{"compound": "CdMnP", "space_group": "P4/nmm", "method": "DFT-r2SCAN", "lowest optical phonon at the zone centre (negative if imaginary) [cm⁻¹]": 68.68}
{"compound": "YMo2Al4", "space_group": "I4/mmm", "method": "HSE12s", "calculated band gap [eV]": 0.0}